α-PbO2-type SnO2 (space group Pbcn), Ga on Sn's site
functional: r2SCAN with HSE06 band edges
remark: further charges may be stable
ε(0/−) − Ev: 1.36 eV
Ec − ε(0/−): 1.77 eV

Sr2MoO4 (space group Pbca), neutral O vacancy, site 8c at -0.0 0.66 0.46, O-rich
functional: r2SCAN+U
formation energy: 5.3 eV

LaAl (space group Cmcm), (110) surface, ending in half a plane of La over La
functional: r²SCAN
work function: 2.7 eV

(110) GaAgPdMg surface (space group F4̄3m), GaAgPdMg termination above GaAgPdMg
functional: r²SCAN
vertical relaxation of surface magnesium (negative towards the centre of the slab): 0.15 Å
vertical relaxation of surface palladium (negative towards the centre of the slab): -0.20 Å
vertical relaxation of surface silver (negative towards the centre of the slab): 0.08 Å
vertical relaxation of surface gallium (negative towards the centre of the slab): 0.02 Å

PtFeTi₂Sb₂ (space group I4̄2d), vacant Ti site
functional: r2SCAN with HSE06 band edges
remark: further charges may be stable
ε(3−/4−) − Ev: 1.02 eV
Ec − ε(3−/4−): 0.57 eV

2H-MoS2 (space group P63/mmc), Ru on Mo's site, in the growth that favours it most
functional: r2SCAN+rVV10 with HSE06 band edges
defect formation energy of the +2 charge state for EF at the valence band edge: 1.73 eV
defect formation energy of the +1 charge state for EF at the valence band edge: 1.75 eV
defect formation energy of the 0 charge state for EF at the valence band edge: 2.29 eV
defect formation energy of the -1 charge state for EF at the valence band edge: 3.55 eV
defect formation energy of the -2 charge state for EF at the valence band edge: 5.28 eV

(201̄) Ag₂VO₆P surface (space group C2/m), Ag₂O termination above 3 O
functional: r²SCAN
E_surf: 0.4 J/m2

(100) Zn₂GeSiN₄ surface (space group P2₁), ZnGeN termination above N
functional: r²SCAN
filled surface-state level above Ev: 1.79 eV
surface LUMO depth below the bulk conduction band minimum: 0.91 eV
azimuthally averaged tensile surface stress: 3.1 N/m